DFT results

DFT (LDA) predicts that AuCu$_2$Mg (space group P4/mmm, #123) has a formation enthalpy of -0.21 eV/atom. SevenNet-0 (machine-learned potential) predicts that GeMg$_2$Rh$_4$Zr (space group P4/mmm, #123) has a formation enthalpy of -0.71 eV/atom.